Simulation summary

1. NbW in Cmmm, (100) face, film thickness 9.6 Å: PW91 (remark: doubtful: it includes the strain energy of another functional's geometry) surface energy σ 3.29 J/m2
2. SnSi$_{2}$ in I4$_{1}$/amd, (110) face, film thickness 7.0 Å: DFT-LDA surface energy σ 1.11 J/m2